Formula, Space group, System, Method, Remark, Result
Pd4Te, P-421c, "(110) surface, 7.6 Å film", DFT-PBEsol, -, surface energy 1.3 J/m2
Zr3Pt2AuAl3, P31m, "Pd_Pt defect, 1 in 6", DFT-PBEsol, -, substitution energy 0.8 eV
Y2Ir3Ga, R-3m, "neutral Ga vacancy, 24-atom cell", DFT-r2SCAN, -, mean outward shift of the defect site's first shell of neighbours -0.012 Å; largest shift of a host atom 0.081 Å
BaGa2Se2Te2, Cccm, "neutral Te_Ga defect, 42-atom cell, from the pure elements", GAM, doubtful: it includes the strain energy of another functional's geometry, formation energy 3.0 eV
FeOs2RuAl8, Pm, -, PET-OMat-S (machine-learned potential), -, transverse speed of sound in a polycrystal 3.307 km/s; elastic Debye temperature 455.9 K
Pd4NiCu3, P4/mmm, -, DFT-r2SCAN, -, density of states within about 0.4 eV of the Fermi level 0.677 states/eV per atom; spin polarisation near the Fermi level -43.21 %; largest spin moment on one atom 1.126 μB
CrZn4Ir4, Cm, -, PBEsol+DMFT, -, largest lasting moment of a d shell in the paramagnet 1.976 μB; largest instantaneous moment of a d shell 2.740 μB; mass enhancement of the quasiparticles 2.281
Pd2Au8Ag, -, "slab cut parallel to the (110) plane, about 8 Å thick (on the ordered crystal's own axes)", DFT-r2SCAN, -, density of states within about 0.2 eV of the Fermi level 0.273 states/eV per atom
InGaAs2, -, "slab cut parallel to the (110) plane, about 8 Å thick", DFT (LDA), -, calculated smallest direct gap 0.982 eV
MgScIr2Ga2, P-3m1, -, optB88-vdW, -, density of states within about 0.2 eV of the Fermi level 0.279 states/eV per atom
Ba5ZnIn2, -, "slab cut parallel to the (010) plane, about 7 Å thick (on the ordered crystal's own axes)", DFT (LDA), -, density of states within about 0.2 eV of the Fermi level 0.860 states/eV per atom
Ti3Sn, Pm-3m, "Mn_Ti defect, 1 in 24", DFT-PBEsol, -, substitution energy 0.8 eV